Q: What does transition-state theory on ωB97M-V//r2SCAN+rVV10 give for the reaction [C4H9O3P]H* + HfCl4 → [C4H9O3P]HfCl3* + HCl at a full inhibitor layer of butylphosphonic acid (bound by BuPO3H2 + OH* → PC4H10O3* + H2O; 3.4 per nm²), less one molecule per cell, on amorphous SiO2 with 4.1 OH per nm² (1.45 nm² cell, gas at 10 Pa) (remark: not checked against measurements; from a constrained structure, not a true saddle; one patch of a glass that a learned potential made; the constraint may raise the top; the products lie above the transition state; the separated products may be too high; the slab has a lower form; with estimated vibrations)?
A: The log10 of the net rate per site in s⁻¹, ignoring competing reactions (150 °C) is 1.5, the log10 of the net rate per site in s⁻¹, ignoring competing reactions (250 °C) is 3.9 and the log10 of the net rate per site in s⁻¹, ignoring competing reactions (350 °C) is 4.1.